Formula  Space group  Theory  Ratio of absorption cross-section to particle volume for a small sphere suspended in water at wavelengths of 400 to 700 nm [μm²/μm³]  Ratio of absorption cross-section to particle volume for a small sphere suspended in water at wavelengths of 700 to 1350 nm [μm²/μm³]
CaCu₃Al₂  P6/mmm  r²SCAN  25  4.7
IrCu₈  I4/mmm  r²SCAN  18  3.9
YRhSbO  P4/nmm  r²SCAN  14  6.9
Ti₆IrZn  Pm3̄  r²SCAN  16  3.7
Ti2FeAu  P4/mmm  r²SCAN  14  6.2
CaPd₆Au₂  P4₂/mnm  r²SCAN  20  5.5
BaRhSn  P4/nmm  r²SCAN  22  5.1
Mg₂Ag₂Au₅  P1̄  r²SCAN  29  1.7
ScPt₄Al₃  R3̄m  r²SCAN  22  3.9
BaHg2  P6/mmm  r²SCAN  28  7.0
Ba₂Ca₂Zn  I4/mmm  r²SCAN  50  7.2
Nb3Sb2S6  P63/mcm  r²SCAN  11  3.7
Ba2IrIn6  P-3m1  r²SCAN  19  5.0
Ca6Zn5In  Cmmm  r²SCAN  30  7.4
ZrCu₂Zn  P6₃/mmc  r²SCAN  14  8.2
ScTaSbO₆  P4₂nm  r²SCAN  9.0  6.7